[r2SCAN] V_O with 2 added H near the a-Al2O3/a-SiO2 interface, a-Al2O3 side of interface 1, d = 5.2 Å (remark: one site in one model; a nearby site is lower; a lower state of another sort isn't counted; includes a wider rearrangement of the stack; a lower structure may be missing; the passivant doesn't stay bonded at the defect; an unsure charge correction; not checked against measurements): E_bind (>0 if bound) with respect to 2 separate H_i at 2.1 Å inside a-Al2O3, E_F at the a-Al2O3 valence-band maximum = 0.98 eV